Within r2SCAN+rVV10, a film of PrN(100) on CuGaS₂(101) is found to have a W_sep of 0.827 J/m2, a shortest film–substrate distance of 1.87 Å and an interfacial dipole of -1.16 eV. Within r2SCAN+rVV10, a film of CsPbCl₃(110) on CuGaS₂(101) is found to have a W_sep of 0.542 J/m2, a shortest film–substrate distance of 2.28 Å and an interfacial dipole of -1.02 eV. Within r2SCAN+rVV10, a film of Cu(111) on Pt(111), coincidence cell 3 is found to have a W_sep of 4.02 J/m2, a shortest film–substrate distance of 2.45 Å and a contact potential of -0.702 eV. SrPt2Al2 (I4/mmm) was studied in r²SCAN, where its cell volume per atom equals 19.8 Å³ per atom. Within HSE06, SrAs₂O₆ (P3̄1m, #162) is found to have a calculated electronic band gap of 5.60 eV. Within r2SCAN+rVV10, the Ir(111)–single-layer α-In₂Se₃ (octahedral In down) interface (remark: the sheet didn't stay whole) is found to have a work of adhesion W_adh for rigid separation of 1.78 J/m2, a vertical separation d_z at the interface of 2.42 Å, a WF of the contact of 5.63 eV and a vacuum level shift on adding the 2D layer of -1.62 eV. Within r2SCAN+rVV10, P4/mmm NbIr(101) on R-3c Ga2O3(0001) is found to have a shortest film–substrate distance of 2.05 Å and an interfacial dipole of 0.168 eV. Ti5Si2Sb2 (Cmce) was studied in r2SCAN+rVV10, where its rigidity modulus equals 53 GPa and its Young's modulus E equals 139 GPa. Within r²SCAN, Ga3O3(PO4) (R3m) is found to have a net magnetization of 0.00 μB/atom. a film of LaRhO₃(110) on RuP₂(010) was studied in r2SCAN+rVV10 with HSE06 band edges, where its valence-band offset (LaRhO₃ minus RuP₂) equals -0.311 eV and its conduction-band offset (LaRhO₃ minus RuP₂) equals 0.789 eV. Within r2SCAN+rVV10, P63/mmc Co(0001) on F-43m InSb(111)A is found to have a shortest film–substrate distance of 2.54 Å and an interfacial dipole of 0.787 eV. Within r2SCAN+rVV10, a film of IrF₃(101̄1) on SrTe(100) is found to have a W_sep of 1.51 J/m2, a shortest film–substrate distance of 2.41 Å and an interfacial dipole of 2.37 eV.